formula & system & functional & remark & ¹⁷O C_Q [MHz] \\
\hline
amorphous InGaZnO4 of low density (5.24 g/cm³) & O atom (bonded to 3 In and 1 Ga; 3.14 Å from the defect) at an O vacancy holding one H (charge -1; as H on metal; the missing O was bonded to 1 In, 1 Ga and 1 Zn; nearest metals Zn at 1.5 Å, Ga at 1.9 Å, In at 2.2 Å, Zn at 2.7 Å and In at 3.1 Å) & HSE06 on r2SCAN geometries & such values missed their lab check; a learned potential made the glass; metals trap two of the electrons, and in HSE06 such forms are almost never as stable as charge +1 & -2.16 \\